Computed values

* rhombohedral NiF₃ (nickel fluoride) (R-3, No. 148), transition: Curie: r2SCAN linear response, mean field mean-field Curie temperature by linear response 125 K
* tetragonal Fe₄Co₄C (iron cobalt carbide) (I4/mmm, No. 139), transition: Curie: PBE linear response, mean field mean-field Curie temperature by linear response 1747 K
* full-Heusler Ni₂MnSn, transition: Curie: PBE linear response, mean field mean-field Curie temperature by linear response 426 K
* K2Mn5O10 (C2/m), transition: Curie: PBE+U linear response, mean field mean-field Curie temperature by linear response 244 K
* rhombohedral VTcF₆ (vanadium technetium fluoride) (R-3, No. 148), transition: Curie: r2SCAN linear response, mean field mean-field Curie temperature by linear response 392 K
* orthorhombic Sr₂CrRuO₆ (strontium chromium ruthenium oxide) (Cmc2₁, No. 36), transition: Curie: r2SCAN linear response, mean field mean-field Curie temperature by linear response 1054 K
* VO2 (Pca21), transition: Curie: r2SCAN linear response, mean field mean-field Curie temperature by linear response 559 K
* Ca2CrOsO6 (P21/c), transition: Curie: r2SCAN linear response, mean field mean-field Curie temperature by linear response 541 K